{"compound": "rhombohedral SeO3", "space_group": "R-3, no. 148", "method": "r2SCAN+rVV10", "incompressibility [GPa]": 66}
{"compound": "tetragonal SnRbGeSiP3", "space_group": "I4/m, no. 87", "method": "r2SCAN+rVV10", "incompressibility [GPa]": 15}
{"compound": "Ta2AuN", "space_group": "P-3m1", "method": "r2SCAN", "incompressibility [GPa]": 225}
{"compound": "monoclinic AlCsTe2", "space_group": "C2/c, no. 15", "method": "r2SCAN", "incompressibility [GPa]": 11}
{"compound": "ullmannite-type PdSbS", "space_group": "P213", "method": "r2SCAN", "incompressibility [GPa]": 95}
{"compound": "rhombohedral Sr3KSbO6", "space_group": "R-3c, no. 167", "method": "r2SCAN", "incompressibility [GPa]": 90}
{"compound": "Y2ScNi2", "space_group": "R-3", "method": "r2SCAN", "incompressibility [GPa]": 69}
{"compound": "cubic PaYO4", "space_group": "Fd-3m, no. 227", "method": "r2SCAN", "incompressibility [GPa]": 202}
{"compound": "monoclinic Sr7Si21N32", "space_group": "Cm, no. 8", "method": "r2SCAN", "incompressibility [GPa]": 168}
{"compound": "tetragonal Ag2Ba3O4Br2", "space_group": "I4/mmm, no. 139", "method": "r2SCAN+rVV10", "incompressibility [GPa]": 65}
{"compound": "triclinic Mn13As12O38H14", "space_group": "P-1, no. 2", "method": "r2SCAN+U+rVV10", "incompressibility [GPa]": 21}
{"compound": "tetragonal Cd3Zr2", "space_group": "I4/mmm, no. 139", "method": "r2SCAN", "incompressibility [GPa]": 85}
{"compound": "orthorhombic SnTiO4", "space_group": "Pbcn, no. 60", "method": "r2SCAN", "incompressibility [GPa]": 214}
{"compound": "AlTi6O3", "space_group": "P63/mmc", "method": "PBEsol", "incompressibility [GPa]": 184}
{"compound": "KSi18As6", "space_group": "P-31m", "method": "r2SCAN", "incompressibility [GPa]": 36}
{"compound": "orthorhombic In2Se5", "space_group": "P212121, no. 19", "method": "r2SCAN+D4", "incompressibility [GPa]": 17}
{"compound": "monoclinic Au3Pt2GeTe12", "space_group": "P2/m, no. 10", "method": "r2SCAN+rVV10", "incompressibility [GPa]": 36}
{"compound": "monoclinic Th2SrBaRb2Cs2O8", "space_group": "P2, no. 3", "method": "r2SCAN", "incompressibility [GPa]": 64}
{"compound": "tetragonal Mo2Ba3O7", "space_group": "I4/mmm, no. 139", "method": "r2SCAN", "incompressibility [GPa]": 133}
{"compound": "HgInS2", "space_group": "R-3m", "method": "r2SCAN", "incompressibility [GPa]": 66}
{"compound": "orthorhombic AgNa2Sb", "space_group": "Cmcm, no. 63", "method": "r2SCAN+rVV10", "incompressibility [GPa]": 28}
{"compound": "triclinic ordered Hf0.875Zr0.125O2", "space_group": "P-1, no. 2", "method": "r2SCAN", "incompressibility [GPa]": 204}
{"compound": "rhombohedral Sn3TiGe4O12", "space_group": "R-3, no. 148", "method": "r2SCAN", "incompressibility [GPa]": 37}
{"compound": "monoclinic Sr4ON2", "space_group": "P2/m, no. 10", "method": "r2SCAN", "incompressibility [GPa]": 50}
{"compound": "SrAl2ThO6", "space_group": "P4/mmm", "method": "r2SCAN", "incompressibility [GPa]": 209}
{"compound": "NaAu(SO4)2", "space_group": "P21/c", "method": "r2SCAN", "incompressibility [GPa]": 27}
{"compound": "monoclinic La7O16", "space_group": "Cm, no. 8", "method": "r2SCAN", "incompressibility [GPa]": 91}
{"compound": "CaGe2As2", "space_group": "R-3m", "method": "r2SCAN+rVV10", "incompressibility [GPa]": 56}
{"compound": "orthorhombic WIrTe4", "space_group": "Pmn21, no. 31", "method": "r2SCAN+rVV10", "incompressibility [GPa]": 40}
{"compound": "monoclinic Ca4SiTe2", "space_group": "Cc, no. 9", "method": "r2SCAN", "incompressibility [GPa]": 39}
{"compound": "ScOF", "space_group": "C2/m", "method": "r2SCAN+rVV10", "incompressibility [GPa]": 84}
{"compound": "tetragonal Ir4ScLiSi4", "space_group": "P4/mmm, no. 123", "method": "PBEsol", "incompressibility [GPa]": 173}